Calculated properties

monoclinic S1 Se7 Ti1 V3 (space group Pm), on the lattice of TiMo3SSe7 | HSE12s | maximum local spin moment 1.316 Bohr magnetons